Computed values

| Compound | Symmetry | System | Functional | Remark | Formation energy per atom [eV/atom] |
|---|---|---|---|---|---|
| Al₀.₉₃₃Mn₀.₀₆₇Sb | #216 | random alloy | r²SCAN+rVV10 | - | -0.20 |
| titanium tin oxide (TiSn₃O₈) | #71 | - | r2SCAN meta-GGA | - | -2.21 |
| Ba₃Mn₀.₅V₁.₅O₈ | #166 | random alloy | r²SCAN+U | - | -2.92 |
| AgInSe₀.₅S₁.₅ | #122 | random alloy | r²SCAN+rVV10 | - | -0.54 |
| Ba₀.₂₅Sr₀.₇₅Cu₂O₂ | #141 | random alloy | r2SCAN meta-GGA | - | -1.51 |
| B0.875Ga0.125N | P63/mmc | random alloy | r²SCAN+rVV10 | The cell didn't keep the structure that is given, since its atoms moved up to 1.2 Å from their sites, so its values are those of a distorted form | -1.18 |
| calcium nickel copper silicide (Ca₂Ni₃CuSi₂) | #156 | - | r2SCAN meta-GGA | - | -0.50 |
| GeSeS | #43 | random alloy | r²SCAN+rVV10 | - | -0.34 |
| Y-Au-Ga-Al compound YAu₂GaAl | #129 | - | r2SCAN meta-GGA | - | -0.74 |
| Ta₃.₇₅Nb₁.₂₅Si₃ | #140 | random alloy | r2SCAN meta-GGA | - | -0.69 |
| Ca-La-Pt compound CaLaPt | #216 | - | r2SCAN meta-GGA | - | -0.81 |
| Y₁.₂₅La₀.₇₅O₃ | #206 | random alloy | r2SCAN meta-GGA | - | -3.78 |
| CdTe₀.₃₇₁S₀.₆₂₉ | #216 | random alloy | r²SCAN+rVV10 | - | -0.66 |
| TlCaSeBr | R3m | - | r²SCAN+rVV10 | - | -1.61 |
| ZrIr0.75Mn0.25Ge | Pnma | random alloy | r2SCAN meta-GGA | - | -0.90 |
| Co2Fe0.5V0.5Al | Fm-3m | random alloy | r2SCAN meta-GGA | - | -0.41 |
| V₀.₅Nb₁.₅B₃ | #63 | random alloy | r2SCAN meta-GGA | - | -0.79 |
| silver copper gallium oxide (AgCuGa₂O₄) | #187 | - | r2SCAN meta-GGA | - | -1.47 |
| Au₂(Se₂O₅)(SeO₃)₂ | #15 | - | r2SCAN meta-GGA | - | -0.57 |
| cesium scandium molybdenum oxide (CsScMo₂O₈) | #164 | - | r2SCAN meta-GGA | - | -2.59 |
| Al3B28 | P1 | - | r2SCAN meta-GGA | - | -0.04 |
| Y₅Si₂.₂₅Sn₀.₇₅ | #193 | random alloy | r2SCAN meta-GGA | - | -0.79 |
| scandium oxide (Sc₅O₂) | #15 | - | r2SCAN meta-GGA | - | -1.79 |
| zirconium niobium oxide (ZrNbO₄) | #109 | - | r2SCAN meta-GGA | - | -3.17 |
| Ti0.5V1.5AlC | P63/mmc | random alloy | r2SCAN meta-GGA | - | -0.64 |
| B₀.₈₇₅Al₀.₁₂₅N | #194 | random alloy | r²SCAN+rVV10 | The cell didn't keep the structure that is given, since its atoms moved up to 1.1 Å from their sites, so its values are those of a distorted form | -1.30 |
| In₂.₅Ga₄.₅Te₁₀ | #155 | random alloy | r²SCAN+rVV10 | - | -0.40 |
| lithium bismuth oxide (LiBiO₂) | #129 | - | r²SCAN+rVV10 | - | -1.58 |
| In0.25Dy0.75TaO4 | P2/c | random alloy | r2SCAN meta-GGA | - | -3.33 |
| barium tantalum oxide (Ba₂Ta₁₅O₃₂) | #148 | - | r2SCAN meta-GGA | - | -3.01 |
| Mg₀.₈₇₅Cu₀.₁₂₅WO₄ | #13 | random alloy | r2SCAN meta-GGA | - | -2.54 |
| V₀.₂₅Rh₀.₇₅O₂ | #51 | random alloy | r²SCAN+U | - | -1.40 |